4H-CSi (P6_3mc, #186), vacancy–scandium defect pair (V_C–Sc_Si), polytype: 4H, defect charge: 0, total spin: 1/2, C site: hexagonal, Si site: quasi-cubic, approx. defect point group: Cs by PBEsol on HSE06 geometries → total spin population on the C atoms 0.27 electrons, total spin population on the Sc atoms 0.16 electrons, total spin population on the Si atoms 0.57 electrons